DFT results

α-cristobalite SiO2(101) with 4.9 single silanols per nm², N atom (in C12H31MoN4; bonded to H, C and Mo; accepting an H bond from O) of the adsorbed product of the step O-H* + Mo(NtBu)2(NMe2)2 → O-Mo(NtBu)(NHtBu)(NMe2)2*, coverage 0.61 per nm² by PBEsol ΔSCF on r2SCAN+rVV10 geometries (remark: not checked against measurements; the product may have lower forms) → core-level N 1s binding-energy shift (relative to N bonded to C and Mo in gaseous Mo(NtBu)2(NMe2)2) 0.83 eV